orthorhombic strontium palladium platinum oxide (SrPdPt2O6) in Cmmm by PBEsol (remark: without LO-TO splitting) -> highest optical phonon frequency at Γ 665 1/cm
TaSSe, two-dimensional crystal, uniaxially strained by +3% along a shortest lattice vector, transverse dimensions unchanged by PBEsol (remark: without LO-TO splitting) -> highest optical phonon frequency at Γ 355 1/cm
monoclinic intermetallic Pd5In in C2/m by PET-OMat-S (machine-learned potential) (remark: without LO-TO splitting) -> highest optical phonon frequency at Γ 197 1/cm
trigonal Cd2Be4Se3Te3 in P3m1 by PET-OMat-S (machine-learned potential) (remark: without LO-TO splitting) -> highest optical phonon frequency at Γ 540 1/cm
rhombohedral lithium thulium sulfide (LiTmS2) in R-3m by PET-OMat-S (machine-learned potential) (remark: without LO-TO splitting) -> highest optical phonon frequency at Γ 281 1/cm
tetragonal Hf2GeSiO8 in P-4m2, (001) plane strained biaxially by +1.5%, remaining dimensions unchanged by PBEsol (remark: without LO-TO splitting) -> highest optical phonon frequency at Γ 814 1/cm
tetragonal hafnium palladium arsenide (Hf2PdAs4) in P-4m2 by PET-MAD-S 1.6 (machine-learned potential) (remark: without LO-TO splitting) -> highest optical phonon frequency at Γ 231 1/cm
monoclinic C2N2O6Se2 in C2/c by r2SCAN+D3(BJ)-ATM (remark: without LO-TO splitting) -> highest optical phonon frequency at Γ 1629 1/cm
Mn4FeIr3 in I4/mmm by PBEsol (remark: without LO-TO splitting) -> highest optical phonon frequency at Γ 304 1/cm
tetragonal intermetallic Ti7Mo in P4/mmm by SevenNet-0 (machine-learned potential) (remark: doubtful: it relaxed to a cell whose proportions differ from the given one's by over 8%; without LO-TO splitting) -> highest optical phonon frequency at Γ 188 1/cm
hexagonal Zr3TaSb2As2 in P-6m2 by SevenNet-0 (machine-learned potential) (remark: without LO-TO splitting) -> highest optical phonon frequency at Γ 230 1/cm
γ-ZrH in P42/mmc, +1.6% biaxial strain in the (001) plane by PET-MAD-S 1.6 (machine-learned potential) (remark: without LO-TO splitting) -> highest optical phonon frequency at Γ 1401 1/cm
trigonal gallium titanium tin nitride (Ga3TiSn2N2) in P3m1 by PET-OMat-S (machine-learned potential) (remark: without LO-TO splitting) -> highest optical phonon frequency at Γ 706 1/cm
rhombohedral GaBPAs in R3m, (0001) plane strained biaxially by +2.4%, remaining dimensions unchanged by BEEF-vdW (remark: without LO-TO splitting) -> highest optical phonon frequency at Γ 683 1/cm
tetragonal intermetallic ScRuSn5 in P4/mmm by PBEsol (remark: without LO-TO splitting) -> highest optical phonon frequency at Γ 184 1/cm
monoclinic intermetallic Co2Pd3Fe4 in C2/m by PET-OMat-S (machine-learned potential) (remark: without LO-TO splitting) -> highest optical phonon frequency at Γ 249 1/cm
orthorhombic intermetallic ScWCo in Imma by MACE-MPA-0 (machine-learned potential) (remark: without LO-TO splitting) -> highest optical phonon frequency at Γ 216 1/cm
monoclinic zirconium hafnium vanadium nitride (Zr4HfVN6) in C2/m by PBEsol (remark: without LO-TO splitting) -> highest optical phonon frequency at Γ 764 1/cm
trigonal magnesium lead tin selenide (MgPb3Sn2Se6) in P3m1 by PET-OMat-S (machine-learned potential) (remark: without LO-TO splitting) -> highest optical phonon frequency at Γ 223 1/cm
tetragonal intermetallic Mg2ZrCu in P4/mmm by EAM (force field) (remark: without LO-TO splitting) -> highest optical phonon frequency at Γ 310 1/cm
orthorhombic intermetallic Pd4AuCuSn2 in Pmmm, (001) plane strained biaxially by -4.5%, remaining dimensions unchanged by PET-OMat-S (machine-learned potential) (remark: without LO-TO splitting) -> highest optical phonon frequency at Γ 238 1/cm
orthorhombic hafnium titanium vanadium oxide (Hf2TiVO8) in Pmm2 by PET-OMat-S (machine-learned potential) (remark: without LO-TO splitting) -> highest optical phonon frequency at Γ 679 1/cm
monoclinic C12H6Se6 in C2/c, pressure: 8 GPa by rVV10 (remark: without LO-TO splitting) -> highest optical phonon frequency at Γ 3197 1/cm
tetragonal intermetallic RhPd3Cu4 in I4/mmm by MACE-MPA-0 (machine-learned potential) (remark: without LO-TO splitting) -> highest optical phonon frequency at Γ 207 1/cm
orthorhombic iron iridium nitride (FeIrN4) in P2_12_12 by PET-OMat-S (machine-learned potential) (remark: without LO-TO splitting) -> highest optical phonon frequency at Γ 970 1/cm
rhombohedral silver gold sulfide (Ag3AuS2) in R32 by SG4 (remark: without LO-TO splitting) -> highest optical phonon frequency at Γ 348 1/cm
monoclinic calcium chromium tantalum oxide (Ca2CrTaO6) in C2/m by MACE-MPA-0+D3(BJ) (machine-learned potential) (remark: without LO-TO splitting) -> highest optical phonon frequency at Γ 838 1/cm
tetragonal cadmium scandium oxide (CdSc2O4) in P-42m by PBEsol (remark: doubtful: two programs disagree under PBEsol; without LO-TO splitting) -> highest optical phonon frequency at Γ 649 1/cm
hexagonal cadmium gold antimonide (CdAuSb) in P6_3mc by PBEsol (remark: without LO-TO splitting) -> highest optical phonon frequency at Γ 126 1/cm
monoclinic Na4Ba2SrCaBi4 in C2/m by SevenNet-0 (machine-learned potential) (remark: without LO-TO splitting) -> highest optical phonon frequency at Γ 157 1/cm
La5Ag4Sn in P4/mmm by PET-OMAD-S (machine-learned potential) (remark: doubtful: it relaxed to a cell whose proportions differ from the given one's by over 8%; without LO-TO splitting) -> highest optical phonon frequency at Γ 133 1/cm
tetragonal B4P3As in I-42m, -2% strain applied along the [001] axis by PBEsol (remark: without LO-TO splitting) -> highest optical phonon frequency at Γ 814 1/cm